Relaxed structures from a DFT study of Cu substituting for Co at the coincidence interface of Si-terminated CoSi2(111) with bcc Ta(110)

They can include metastable forms and reference structures, such as a clean host or a free molecule. Learned potentials proposed many of the starting structures, and made any amorphous part.

A periodic cell (Co39CuSi80Ta64), relaxed in r2SCAN with the first 46 atoms held:
184
Lattice="-7.5171 6.51 0 -11.2757 -6.51 0 -0.9638 0.3663 21.6601" pbc="T T T"
Co -14.222 -3.535 0.444
Co -8.584 -0.28 0.444
Si -12.315 -4.67 0.644
Si -6.677 -1.415 0.644
Si -8.768 -4.629 0.677
Si -3.13 -1.374 0.677
Si -12.531 1.862 0.696
Si -6.893 5.117 0.696
Si -10.67 -1.389 0.8
Si -14.338 -1.29 0.833
Si -5.032 1.866 0.8
Si -8.7 1.965 0.833
Ta -9.664 -2.753 18.799
Ta -4.026 0.502 18.799
Ta -12.078 1.443 18.819
Ta -6.44 4.698 18.819
Ta -12.563 -4.245 18.931
Ta -6.924 -0.99 18.931
Ta -17.401 0.978 18.903
Ta -14.606 2.638 18.903
Ta -11.763 4.233 18.903
Ta -8.968 5.893 18.903
Ta -15.198 -3.142 18.991
Ta -12.2 -1.425 18.959
Ta -14.822 -0.315 18.952
Ta -9.559 0.113 18.991
Ta -6.562 1.83 18.959
Ta -9.183 2.94 18.952
Si -11.538 -5.493 20.914
Si -13.61 -2.161 20.919
Si -5.9 -2.238 20.914
Si -7.972 1.094 20.919
Si -15.421 1.192 20.938
Si -9.783 4.447 20.938
Si -9.727 -1.806 21.067
Si -11.273 0.977 21.098
Si -4.089 1.449 21.067
Si -5.635 4.232 21.098
Co -11.519 -3.186 21.329
Co -5.881 0.069 21.329
Co -7.893 -3.146 21.434
Co -13.409 0.112 21.387
Co -2.255 0.109 21.434
Co -7.771 3.367 21.387
Co -17.198 -0.037 21.517
Co -11.56 3.218 21.517
Si -10.674 -3.491 2.181
Si -6.952 -3.497 2.168
Si -16.327 -0.262 2.221
Si -12.578 -0.23 2.23
Si -5.034 -0.237 2.179
Si -1.313 -0.243 2.164
Si -10.69 2.992 2.222
Si -6.938 3.022 2.229
Si -14.591 -3.438 2.569
Si -8.955 -0.181 2.569
Co -8.833 -4.579 2.947
Co -12.618 -4.519 2.866
Co -6.981 -1.262 2.863
Co -3.195 -1.324 2.943
Co -12.61 1.933 2.957
Co -6.97 5.187 2.954
Co -10.787 -1.353 3.068
Co -14.466 -1.266 3.116
Co -5.147 1.899 3.071
Co -8.828 1.988 3.119
Si -10.731 -5.662 3.702
Si -5.099 -2.406 3.702
Si -8.832 -2.42 3.76
Si -3.191 0.832 3.764
Si -14.475 0.889 3.821
Si -8.835 4.144 3.815
Si -12.619 -2.389 3.894
Si -10.77 0.889 3.856
Si -6.982 0.863 3.899
Si -5.129 4.142 3.853
Si -12.607 -4.564 5.205
Si -6.975 -1.317 5.21
Si -3.19 -1.348 5.24
Si -8.818 -4.591 5.253
Si -12.633 1.913 5.286
Si -6.984 5.166 5.272
Si -14.493 -1.298 5.399
Si -10.761 -1.285 5.352
Si -8.856 1.952 5.401
Si -5.116 1.966 5.351
Co -10.754 -5.695 5.986
Co -8.806 -2.353 6.046
Co -5.125 -2.441 5.987
Co -3.156 0.893 6.061
Co -8.859 4.128 6.144
Co -12.613 -2.442 6.241
Co -6.972 0.808 6.248
Co -14.495 0.873 6.154
Co -10.757 0.873 6.165
Co -5.117 4.127 6.161
Si -10.639 -3.52 6.546
Si -5.005 -0.277 6.534
Si -1.349 -0.224 6.801
Si -14.55 -3.465 6.923
Si -7.015 -3.475 6.876
Si -16.403 -0.193 6.879
Si -12.639 -0.206 6.941
Si -8.921 -0.218 6.927
Si -6.994 3.039 6.925
Si -10.785 3.064 6.878
Si -10.848 -5.65 8.254
Si -5.266 -2.412 8.266
Si -8.925 -2.315 8.317
Si -3.348 0.95 8.309
Si -14.58 0.948 8.422
Si -10.824 0.928 8.435
Si -8.917 4.148 8.38
Si -5.178 4.171 8.426
Si -12.91 -2.277 8.458
Si -7.3 0.972 8.467
Co -11.004 -3.437 8.68
Co -5.394 -0.149 8.656
Co -10.866 3.236 9.246
Co -12.667 -0.187 9.339
Co -16.523 -0.048 9.254
Co -7.045 3.075 9.312
Co -14.668 -3.423 9.436
Co -7.142 -3.443 9.388
Co -9.045 -0.153 9.448
Cu -1.556 -0.212 9.524
Si -9.27 -4.308 9.693
Si -10.837 -1.537 9.716
Si -3.771 -1.083 9.739
Si -5.223 1.738 9.713
Si -12.64 1.99 9.834
Si -12.581 -4.35 9.906
Si -6.948 -1.17 9.858
Si -14.662 -1.102 9.862
Si -9.025 2.156 9.871
Si -6.952 5.202 9.888
Ta -10.98 -3.438 11.809
Ta -8.345 -1.901 11.824
Ta -5.371 -0.174 11.805
Ta -2.694 1.359 11.847
Ta -13.236 3.504 11.821
Ta -13.618 -2.326 11.852
Ta -16.274 -1.046 11.909
Ta -18.859 0.233 11.857
Ta -13.454 0.55 11.874
Ta -7.996 0.915 11.852
Ta -10.664 2.206 11.885
Ta -7.819 3.787 11.898
Ta -10.885 -0.572 11.977
Ta -15.973 1.746 11.97
Ta -5.241 2.687 11.976
Ta -10.349 4.994 11.973
Ta -12.496 -4.301 14.203
Ta -9.68 -2.673 14.22
Ta -12.276 -1.464 14.244
Ta -6.863 -1.044 14.196
Ta -4.043 0.583 14.219
Ta -17.436 0.976 14.232
Ta -12.037 1.383 14.244
Ta -6.642 1.792 14.238
Ta -14.602 2.628 14.232
Ta -11.808 4.234 14.22
Ta -8.965 5.879 14.238
Ta -15.063 -3.083 14.257
Ta -14.851 -0.245 14.256
Ta -9.432 0.172 14.258
Ta -9.223 3.007 14.253
Ta -6.396 4.635 14.253
Ta -11.112 -3.498 16.53
Ta -8.262 -1.861 16.545
Ta -5.476 -0.241 16.528
Ta -18.839 0.172 16.539
Ta -2.625 1.394 16.546
Ta -16.021 1.802 16.541
Ta -13.199 3.431 16.534
Ta -10.385 5.058 16.541
Ta -13.679 -2.279 16.592
Ta -16.252 -1.048 16.567
Ta -10.86 -0.651 16.568
Ta -13.451 0.559 16.552
Ta -8.043 0.978 16.59
Ta -10.614 2.208 16.566
Ta -5.223 2.605 16.567
Ta -7.815 3.812 16.554

A periodic cell (Co39CuSi80Ta64), relaxed in r2SCAN with the first 46 atoms held:
184
Lattice="-7.5171 6.51 0 -11.2757 -6.51 0 -0.9638 0.3663 21.6601" pbc="T T T"
Co -14.222 -3.535 0.444
Co -8.584 -0.28 0.444
Si -12.315 -4.67 0.644
Si -6.677 -1.415 0.644
Si -8.768 -4.629 0.677
Si -3.13 -1.374 0.677
Si -12.531 1.862 0.696
Si -6.893 5.117 0.696
Si -10.67 -1.389 0.8
Si -14.338 -1.29 0.833
Si -5.032 1.866 0.8
Si -8.7 1.965 0.833
Ta -9.664 -2.753 18.799
Ta -4.026 0.502 18.799
Ta -12.078 1.443 18.819
Ta -6.44 4.698 18.819
Ta -12.563 -4.245 18.931
Ta -6.924 -0.99 18.931
Ta -17.401 0.978 18.903
Ta -14.606 2.638 18.903
Ta -11.763 4.233 18.903
Ta -8.968 5.893 18.903
Ta -15.198 -3.142 18.991
Ta -12.2 -1.425 18.959
Ta -14.822 -0.315 18.952
Ta -9.559 0.113 18.991
Ta -6.562 1.83 18.959
Ta -9.183 2.94 18.952
Si -11.538 -5.493 20.914
Si -13.61 -2.161 20.919
Si -5.9 -2.238 20.914
Si -7.972 1.094 20.919
Si -15.421 1.192 20.938
Si -9.783 4.447 20.938
Si -9.727 -1.806 21.067
Si -11.273 0.977 21.098
Si -4.089 1.449 21.067
Si -5.635 4.232 21.098
Co -11.519 -3.186 21.329
Co -5.881 0.069 21.329
Co -7.893 -3.146 21.434
Co -13.409 0.112 21.387
Co -2.255 0.109 21.434
Co -7.771 3.367 21.387
Co -17.198 -0.037 21.517
Co -11.56 3.218 21.517
Si -10.677 -3.492 2.179
Si -6.954 -3.496 2.168
Si -16.332 -0.262 2.222
Si -12.582 -0.229 2.229
Si -5.038 -0.234 2.18
Si -1.317 -0.241 2.168
Si -10.696 2.997 2.22
Si -6.943 3.026 2.23
Si -14.596 -3.435 2.568
Si -8.961 -0.177 2.567
Co -8.836 -4.579 2.944
Co -12.623 -4.518 2.864
Co -6.988 -1.258 2.859
Co -3.2 -1.321 2.946
Co -12.612 1.935 2.961
Co -6.975 5.188 2.958
Co -10.792 -1.353 3.064
Co -14.47 -1.265 3.116
Co -5.152 1.904 3.069
Co -8.836 1.994 3.112
Si -10.739 -5.661 3.704
Si -8.833 -2.422 3.748
Si -5.102 -2.401 3.701
Si -3.198 0.836 3.762
Si -14.478 0.891 3.819
Si -8.843 4.151 3.821
Si -12.626 -2.393 3.893
Si -10.774 0.89 3.854
Si -6.987 0.87 3.885
Si -5.135 4.146 3.857
Si -12.618 -4.574 5.211
Si -8.826 -4.601 5.25
Si -6.974 -1.308 5.202
Si -10.776 -1.292 5.339
Si -3.194 -1.328 5.256
Si -12.633 1.918 5.29
Si -6.996 5.17 5.287
Si -14.501 -1.301 5.4
Si -8.868 1.977 5.384
Si -5.132 1.969 5.352
Co -10.767 -5.696 5.99
Co -8.81 -2.357 6.03
Co -5.132 -2.429 5.987
Co -14.501 0.872 6.147
Co -3.178 0.903 6.052
Co -12.618 -2.443 6.238
Co -7 0.83 6.225
Co -10.754 0.867 6.169
Co -8.866 4.136 6.152
Co -5.121 4.128 6.165
Si -10.649 -3.53 6.531
Si -5.021 -0.26 6.563
Si -8.907 -0.226 6.841
Si -14.56 -3.471 6.931
Si -7.011 -3.477 6.867
Si -16.419 -0.191 6.884
Si -12.649 -0.213 6.93
Si -1.379 -0.212 6.88
Si -10.785 3.078 6.867
Si -7.004 3.06 6.935
Si -10.884 -5.678 8.279
Si -8.939 -2.375 8.279
Si -5.244 -2.416 8.27
Si -3.279 0.936 8.324
Si -14.574 0.945 8.413
Si -10.859 0.97 8.409
Si -7.232 0.98 8.444
Si -8.938 4.21 8.411
Si -5.176 4.173 8.437
Si -12.918 -2.296 8.454
Co -10.995 -3.434 8.664
Co -5.35 -0.179 8.705
Co -10.869 3.188 9.235
Co -12.64 -0.187 9.323
Co -16.502 -0.061 9.251
Co -7.021 3.054 9.335
Co -7.158 -3.44 9.375
Co -1.496 -0.193 9.391
Co -14.661 -3.405 9.452
Cu -9.041 -0.186 9.563
Si -9.285 -4.339 9.687
Si -3.622 -1.077 9.685
Si -5.176 1.726 9.723
Si -10.894 -1.593 9.755
Si -12.663 1.986 9.844
Si -7.002 5.225 9.837
Si -12.569 -4.432 9.859
Si -6.858 -1.223 9.908
Si -14.635 -1.094 9.86
Si -9.005 2.215 9.901
Ta -10.974 -3.465 11.804
Ta -13.603 -2.344 11.843
Ta -5.33 -0.19 11.808
Ta -18.862 0.231 11.825
Ta -2.695 1.348 11.825
Ta -13.232 3.483 11.845
Ta -8.32 -1.896 11.852
Ta -16.28 -1.056 11.876
Ta -13.442 0.534 11.888
Ta -7.973 0.939 11.882
Ta -10.662 2.211 11.896
Ta -7.798 3.812 11.9
Ta -10.866 -0.577 11.989
Ta -15.966 1.734 11.958
Ta -5.23 2.677 11.987
Ta -10.328 4.994 11.964
Ta -12.489 -4.308 14.194
Ta -9.671 -2.679 14.22
Ta -12.272 -1.469 14.239
Ta -6.852 -1.05 14.206
Ta -14.85 -0.251 14.25
Ta -4.033 0.577 14.219
Ta -17.434 0.973 14.218
Ta -12.032 1.38 14.25
Ta -14.599 2.621 14.237
Ta -11.797 4.229 14.228
Ta -6.388 4.639 14.247
Ta -8.958 5.88 14.236
Ta -15.056 -3.085 14.255
Ta -9.423 0.174 14.264
Ta -6.63 1.793 14.251
Ta -9.212 3.011 14.257
Ta -11.109 -3.499 16.528
Ta -8.259 -1.863 16.548
Ta -5.471 -0.245 16.53
Ta -18.833 0.174 16.535
Ta -2.62 1.392 16.544
Ta -16.02 1.801 16.54
Ta -13.197 3.427 16.539
Ta -10.38 5.056 16.542
Ta -13.677 -2.279 16.59
Ta -16.247 -1.049 16.564
Ta -10.857 -0.652 16.57
Ta -13.45 0.556 16.553
Ta -8.04 0.976 16.595
Ta -10.612 2.207 16.567
Ta -5.219 2.604 16.568
Ta -7.811 3.813 16.555

A periodic cell (Co39CuSi80Ta64), relaxed in r2SCAN with the first 46 atoms held:
184
Lattice="-7.5171 6.51 0 -11.2757 -6.51 0 -0.9638 0.3663 21.6601" pbc="T T T"
Co -14.222 -3.535 0.444
Co -8.584 -0.28 0.444
Si -12.315 -4.67 0.644
Si -6.677 -1.415 0.644
Si -8.768 -4.629 0.677
Si -3.13 -1.374 0.677
Si -12.531 1.862 0.696
Si -6.893 5.117 0.696
Si -10.67 -1.389 0.8
Si -14.338 -1.29 0.833
Si -5.032 1.866 0.8
Si -8.7 1.965 0.833
Ta -9.664 -2.753 18.799
Ta -4.026 0.502 18.799
Ta -12.078 1.443 18.819
Ta -6.44 4.698 18.819
Ta -12.563 -4.245 18.931
Ta -6.924 -0.99 18.931
Ta -17.401 0.978 18.903
Ta -14.606 2.638 18.903
Ta -11.763 4.233 18.903
Ta -8.968 5.893 18.903
Ta -15.198 -3.142 18.991
Ta -12.2 -1.425 18.959
Ta -14.822 -0.315 18.952
Ta -9.559 0.113 18.991
Ta -6.562 1.83 18.959
Ta -9.183 2.94 18.952
Si -11.538 -5.493 20.914
Si -13.61 -2.161 20.919
Si -5.9 -2.238 20.914
Si -7.972 1.094 20.919
Si -15.421 1.192 20.938
Si -9.783 4.447 20.938
Si -9.727 -1.806 21.067
Si -11.273 0.977 21.098
Si -4.089 1.449 21.067
Si -5.635 4.232 21.098
Co -11.519 -3.186 21.329
Co -5.881 0.069 21.329
Co -7.893 -3.146 21.434
Co -13.409 0.112 21.387
Co -2.255 0.109 21.434
Co -7.771 3.367 21.387
Co -17.198 -0.037 21.517
Co -11.56 3.218 21.517
Si -10.67 -3.49 2.181
Si -6.947 -3.496 2.169
Si -16.326 -0.261 2.222
Si -12.574 -0.23 2.23
Si -5.029 -0.237 2.18
Si -1.31 -0.241 2.168
Si -10.688 2.995 2.221
Si -6.936 3.025 2.226
Si -14.583 -3.433 2.569
Si -8.949 -0.178 2.569
Co -8.829 -4.578 2.944
Co -12.613 -4.518 2.866
Co -6.976 -1.261 2.865
Co -3.188 -1.326 2.951
Co -12.605 1.936 2.958
Co -6.969 5.188 2.958
Co -10.781 -1.351 3.068
Co -14.462 -1.263 3.119
Co -5.14 1.904 3.061
Co -8.827 1.994 3.113
Si -10.729 -5.658 3.704
Si -5.093 -2.404 3.708
Si -8.825 -2.42 3.76
Si -3.186 0.834 3.757
Si -14.469 0.895 3.82
Si -8.832 4.147 3.829
Si -12.613 -2.389 3.895
Si -10.766 0.889 3.855
Si -6.974 0.868 3.882
Si -5.125 4.146 3.85
Si -12.602 -4.565 5.213
Si -6.967 -1.308 5.213
Si -8.812 -4.588 5.253
Si -3.176 -1.338 5.26
Si -12.622 1.92 5.288
Si -5.105 1.966 5.335
Si -6.983 5.181 5.277
Si -14.483 -1.295 5.401
Si -10.752 -1.287 5.351
Si -8.865 1.96 5.385
Co -10.752 -5.689 5.989
Co -8.795 -2.357 6.045
Co -5.118 -2.431 5.995
Co -3.162 0.9 6.043
Co -14.483 0.877 6.148
Co -12.603 -2.435 6.24
Co -6.976 0.834 6.221
Co -10.746 0.873 6.165
Co -8.841 4.129 6.175
Co -5.107 4.128 6.159
Si -10.633 -3.522 6.554
Si -5.002 -0.265 6.552
Si -14.534 -3.471 6.922
Si -6.999 -3.472 6.882
Si -16.401 -0.173 6.867
Si -12.628 -0.206 6.942
Si -8.906 -0.221 6.912
Si -1.357 -0.203 6.865
Si -6.979 3.044 6.873
Si -10.78 3.063 6.878
Si -10.87 -5.657 8.275
Si -5.232 -2.418 8.288
Si -8.897 -2.32 8.317
Si -3.247 0.929 8.306
Si -14.552 0.944 8.414
Si -10.804 0.912 8.433
Si -7.246 0.911 8.434
Si -8.988 4.232 8.407
Si -5.115 4.232 8.403
Si -12.891 -2.291 8.468
Co -10.98 -3.42 8.688
Co -5.333 -0.181 8.692
Co -16.486 -0.056 9.232
Co -10.844 3.199 9.249
Co -12.64 -0.192 9.338
Co -7.121 -3.459 9.393
Co -14.662 -3.406 9.437
Co -8.996 -0.15 9.443
Co -1.479 -0.202 9.39
Cu -6.933 3.038 9.404
Si -9.258 -4.322 9.68
Si -10.8 -1.522 9.711
Si -3.618 -1.067 9.7
Si -5.07 1.639 9.792
Si -12.621 1.978 9.843
Si -12.564 -4.431 9.858
Si -6.916 -1.191 9.868
Si -14.629 -1.093 9.87
Si -9.01 2.128 9.872
Si -6.988 5.27 9.852
Ta -10.982 -3.443 11.787
Ta -8.34 -1.906 11.826
Ta -5.354 -0.209 11.82
Ta -18.882 0.247 11.847
Ta -2.707 1.354 11.822
Ta -13.24 3.482 11.835
Ta -13.619 -2.339 11.855
Ta -16.295 -1.046 11.881
Ta -13.455 0.54 11.876
Ta -7.994 0.906 11.886
Ta -10.665 2.209 11.89
Ta -7.818 3.804 11.903
Ta -10.877 -0.57 11.977
Ta -15.978 1.742 11.964
Ta -5.249 2.686 11.998
Ta -10.339 4.995 11.982
Ta -12.5 -4.301 14.194
Ta -9.683 -2.679 14.215
Ta -12.279 -1.466 14.238
Ta -6.865 -1.056 14.203
Ta -14.859 -0.248 14.249
Ta -4.043 0.578 14.221
Ta -17.444 0.978 14.222
Ta -12.039 1.378 14.245
Ta -14.608 2.621 14.237
Ta -11.809 4.227 14.228
Ta -6.402 4.638 14.246
Ta -8.969 5.884 14.244
Ta -15.067 -3.083 14.258
Ta -9.434 0.167 14.262
Ta -6.641 1.785 14.256
Ta -9.219 3.009 14.254
Ta -11.114 -3.498 16.528
Ta -8.265 -1.864 16.546
Ta -5.476 -0.245 16.531
Ta -18.839 0.176 16.537
Ta -2.625 1.394 16.545
Ta -16.024 1.8 16.54
Ta -13.202 3.427 16.537
Ta -10.385 5.056 16.543
Ta -13.681 -2.28 16.588
Ta -16.253 -1.048 16.565
Ta -10.863 -0.652 16.567
Ta -13.454 0.556 16.551
Ta -8.044 0.975 16.594
Ta -10.617 2.206 16.566
Ta -5.224 2.603 16.57
Ta -7.816 3.812 16.555

A periodic cell (Co39CuSi80Ta64), relaxed in r2SCAN with the first 46 atoms held:
184
Lattice="-7.5171 6.51 0 -11.2757 -6.51 0 -0.9638 0.3663 21.6601" pbc="T T T"
Co -14.222 -3.535 0.444
Co -8.584 -0.28 0.444
Si -12.315 -4.67 0.644
Si -6.677 -1.415 0.644
Si -8.768 -4.629 0.677
Si -3.13 -1.374 0.677
Si -12.531 1.862 0.696
Si -6.893 5.117 0.696
Si -10.67 -1.389 0.8
Si -14.338 -1.29 0.833
Si -5.032 1.866 0.8
Si -8.7 1.965 0.833
Ta -9.664 -2.753 18.799
Ta -4.026 0.502 18.799
Ta -12.078 1.443 18.819
Ta -6.44 4.698 18.819
Ta -12.563 -4.245 18.931
Ta -6.924 -0.99 18.931
Ta -17.401 0.978 18.903
Ta -14.606 2.638 18.903
Ta -11.763 4.233 18.903
Ta -8.968 5.893 18.903
Ta -15.198 -3.142 18.991
Ta -12.2 -1.425 18.959
Ta -14.822 -0.315 18.952
Ta -9.559 0.113 18.991
Ta -6.562 1.83 18.959
Ta -9.183 2.94 18.952
Si -11.538 -5.493 20.914
Si -13.61 -2.161 20.919
Si -5.9 -2.238 20.914
Si -7.972 1.094 20.919
Si -15.421 1.192 20.938
Si -9.783 4.447 20.938
Si -9.727 -1.806 21.067
Si -11.273 0.977 21.098
Si -4.089 1.449 21.067
Si -5.635 4.232 21.098
Co -11.519 -3.186 21.329
Co -5.881 0.069 21.329
Co -7.893 -3.146 21.434
Co -13.409 0.112 21.387
Co -2.255 0.109 21.434
Co -7.771 3.367 21.387
Co -17.198 -0.037 21.517
Co -11.56 3.218 21.517
Si -10.672 -3.486 2.183
Si -6.948 -3.496 2.168
Si -16.328 -0.259 2.223
Si -12.575 -0.228 2.228
Si -5.032 -0.233 2.18
Si -1.311 -0.238 2.167
Si -10.687 2.995 2.22
Si -6.937 3.028 2.229
Si -14.588 -3.43 2.569
Si -8.949 -0.177 2.569
Co -8.831 -4.575 2.945
Co -12.616 -4.514 2.864
Co -6.976 -1.261 2.867
Co -3.191 -1.32 2.942
Co -12.606 1.934 2.956
Co -6.971 5.192 2.96
Co -14.463 -1.26 3.116
Co -10.783 -1.344 3.071
Co -5.145 1.907 3.067
Co -8.823 1.992 3.117
Si -10.732 -5.655 3.707
Si -5.092 -2.403 3.704
Si -8.827 -2.418 3.759
Si -3.188 0.84 3.756
Si -14.475 0.896 3.82
Si -8.834 4.149 3.819
Si -12.616 -2.385 3.894
Si -10.764 0.893 3.859
Si -6.973 0.867 3.894
Si -5.128 4.149 3.854
Si -12.603 -4.56 5.212
Si -6.968 -1.31 5.213
Si -3.176 -1.32 5.24
Si -8.821 -4.586 5.254
Si -12.631 1.919 5.276
Si -5.114 1.98 5.349
Si -6.988 5.176 5.287
Si -14.491 -1.289 5.398
Si -10.757 -1.276 5.354
Si -8.839 1.96 5.392
Co -10.757 -5.688 5.995
Co -5.115 -2.434 5.99
Co -8.805 -2.346 6.043
Co -3.162 0.91 6.043
Co -14.492 0.882 6.15
Co -12.608 -2.433 6.237
Co -6.964 0.823 6.244
Co -10.748 0.889 6.181
Co -8.858 4.134 6.154
Co -5.11 4.141 6.162
Si -4.995 -0.262 6.54
Si -10.638 -3.519 6.554
Si -10.772 3.078 6.811
Si -14.545 -3.453 6.924
Si -7.012 -3.467 6.866
Si -16.409 -0.177 6.887
Si -12.643 -0.209 6.931
Si -8.897 -0.212 6.917
Si -1.367 -0.202 6.875
Si -6.98 3.055 6.929
Si -10.877 -5.661 8.286
Si -5.279 -2.364 8.257
Si -8.912 -2.3 8.316
Si -3.263 0.97 8.304
Si -10.816 0.863 8.421
Si -14.572 0.959 8.412
Si -8.849 4.221 8.393
Si -5.164 4.193 8.434
Si -12.89 -2.283 8.466
Si -7.266 0.98 8.463
Co -10.98 -3.422 8.689
Co -5.364 -0.145 8.666
Co -12.645 -0.175 9.324
Co -16.492 -0.038 9.255
Co -7.008 3.081 9.326
Cu -10.862 3.297 9.318
Co -14.653 -3.394 9.444
Co -7.113 -3.415 9.371
Co -1.504 -0.203 9.389
Co -9.034 -0.121 9.455
Si -9.246 -4.306 9.678
Si -10.817 -1.53 9.725
Si -5.176 1.74 9.716
Si -3.666 -0.921 9.756
Si -12.566 -4.432 9.858
Si -14.632 -1.087 9.863
Si -6.941 -1.144 9.868
Si -12.669 1.976 9.86
Si -8.976 2.163 9.877
Si -6.985 5.248 9.851
Ta -10.978 -3.451 11.788
Ta -13.619 -2.352 11.849
Ta -8.342 -1.902 11.827
Ta -5.367 -0.191 11.816
Ta -18.875 0.237 11.834
Ta -2.707 1.344 11.818
Ta -16.29 -1.055 11.877
Ta -13.455 0.516 11.895
Ta -7.984 0.912 11.871
Ta -10.654 2.194 11.896
Ta -13.251 3.482 11.859
Ta -7.813 3.797 11.883
Ta -10.879 -0.583 11.992
Ta -15.971 1.734 11.961
Ta -5.241 2.679 11.984
Ta -10.341 4.982 11.978
Ta -12.498 -4.31 14.192
Ta -9.681 -2.683 14.216
Ta -12.279 -1.475 14.243
Ta -6.864 -1.054 14.203
Ta -4.044 0.576 14.218
Ta -17.443 0.97 14.218
Ta -12.034 1.374 14.246
Ta -6.641 1.786 14.246
Ta -14.608 2.616 14.24
Ta -11.807 4.226 14.234
Ta -6.398 4.632 14.244
Ta -8.967 5.875 14.234
Ta -15.065 -3.09 14.256
Ta -14.858 -0.255 14.251
Ta -9.43 0.164 14.266
Ta -9.22 3.002 14.251
Ta -11.114 -3.501 16.527
Ta -8.263 -1.865 16.546
Ta -5.475 -0.245 16.531
Ta -18.838 0.172 16.534
Ta -2.625 1.388 16.544
Ta -16.025 1.798 16.54
Ta -13.201 3.426 16.537
Ta -10.383 5.053 16.542
Ta -13.682 -2.284 16.59
Ta -16.253 -1.051 16.564
Ta -10.863 -0.655 16.57
Ta -13.454 0.553 16.554
Ta -8.043 0.973 16.593
Ta -10.615 2.203 16.566
Ta -5.223 2.602 16.568
Ta -7.814 3.81 16.552
